{"formula": "orthorhombic GaMg2AuCa", "sg": "Fmm2, No. 42", "xc": "r2SCAN meta-GGA", "a [Å]": 6.101, "cell parameter along the b axis [Å]": 6.105, "c [Å]": 12.03, "mass per unit volume [g/cm^3]": 5.267, "mean nearest-neighbour (NN) spacing [Å]": 2.769, "mean interatomic distance between magnesium and its 8 nearest neighbouring atoms [Å]": 2.912}
{"formula": "monoclinic PtYSi2", "sg": "P2_1/m, No. 11", "case": "neutral Pt-on-Si antisite defect (3-fold site), 32-atom cell, μi = μi(pure element)", "xc": "DFT (PBEsol)", "E_f [eV]": -0.5}